Simulation summary

We ran HSE06-D3(BJ)//r²SCAN+rVV10 on the reaction N-H* + MoO2Cl2 → N-MoO2Cl* + HCl at a full inhibitor layer of trichloro(propyl)silane (bound by Si(nPr)Cl3 + H* → SiC3H7Cl2* + HCl; 2.6 per nm²), less one molecule per cell, on amorphous Si3N4 with surface densities of 4.3 NH2 and 4.3 NH per nm² (supercell area of 1.16 nm²) (remark: not checked against measurements; from a constrained structure, not a true saddle; its edge-sharing tetrahedra may be unusually reactive; one patch of a glass that a learned potential made; the slab has a lower form) and found that its ETS relative to the separated reactants is 0.06 eV and its activation barrier from the adsorbed state is 0.77 eV.

We ran r²SCAN with HSE06 band edges on interstitial Cr in ScAl7N8 (space group Cm) (an ordered alloy, in the growth that favours it most, with chemical potentials relative to the elements of 0 eV for Cr) (remark: a lower state may be missing; not converged with the cell's size; not checked against measurements) and found that its formation energy in the -1 charge state with the Fermi level at the valence band maximum is 11.62 eV and its formation energy in the -2 charge state with the Fermi level at the valence band maximum is 17.07 eV.

We ran transition-state theory with Eckart tunneling on PW6B95-D3(BJ)//ωB97X-D3(BJ) on the gas-phase reaction Si(OCH3)3(CH2CH2CH3) + Si(OH)3(Si(OH)3) → Si(OCH3)2(Si(OH)3)(CH2CH2CH3) + Si(OH)3(OCH3) (second reactant: a molecular model of an oxygen vacancy, which is an Si-Si bond; surface modeled: silica) (remark: not checked against measurements) and found that its log10 k at 100 °C (high-pressure limit, k in cm³ molecule⁻¹ s⁻¹) is -35.2, its log10 k at 200 °C (high-pressure limit, k in cm³ molecule⁻¹ s⁻¹) is -31.7, its log10 k at 300 °C (high-pressure limit, k in cm³ molecule⁻¹ s⁻¹) is -29.4 and its log10 k at 400 °C (high-pressure limit, k in cm³ molecule⁻¹ s⁻¹) is -27.7.

When the reaction MoO2Br2 → MoO2Br* + Br* on amorphous MoO3 with 4.1 OH per nm² (a model of molybdenum's native oxide) (1.46 nm² cell) is calculated with r²SCAN+rVV10 (remark: this method missed its lab check on barriers; from a constrained structure, not a true saddle; one patch of a glass that a learned potential made), the activation barrier from the adsorbed state is 0.53 eV and the ETS relative to the separated reactants is -0.44 eV.

We ran HSE06 on a Ge-centred dangling bond with Si₂Ge back-bonds near the SiO2/Si0.75Ge0.25(001) interface with Si0.75Ge0.25 at its own relaxed lattice constant (in the Si0.75Ge0.25, 0.9 Å away from interface 1) (remark: one site in one model) and found that its net magnetic moment (spin only) in charge state -1 is 0.00 μ_B, its d(Ge–Si), shortest bond of the Ge atom, q = -1 is 2.45 Å and its partial charge of the germanium atom from intrinsic atomic orbitals, charge state -1 is -0.31 e.

We ran HSE06//r²SCAN+rVV10 on a single Au adatom on bare α-quartz SiO2(0001), closed by siloxane bridges (remark: the same calculation in r2SCAN+rVV10 missed its lab check on barriers) and found that its lowest-barrier direction's hop activation energy is 0.000 eV and its adatom migration barrier for hopping in the second most favorable direction is 0.003 eV.

When Pca2₁ Hf0.5Zr0.5O2 with 3.12% Ba on cation sites, compensated by vacancies on 1.56% of O sites ((001) thin film under +3% epitaxial strain, equal biaxial, one Zr16Hf15BaO63 SQS supercell, single-domain, Cartesian 1 along the longest lattice vector of the polar cell, 3 along +P with fluorite as the zero of polarization) is calculated with PBEsol (remark: not checked against measurements), the C11 is 55 GPa, the C22 is 280 GPa, the C33 is 289 GPa, the C23 is 72 GPa, the C13 is 5 GPa and the C12 is -22 GPa.

We ran ωB97M-V//ωB97X-D3(BJ) on dissociative electron ionisation of isolated Pt(OH)2 (products: Pt(OH), OH⁺, 2 e⁻) (remark: not checked against measurements; a ground state's spin is unsure) and found that its reaction threshold energy from thermochemistry at 0 K is 16.47 eV.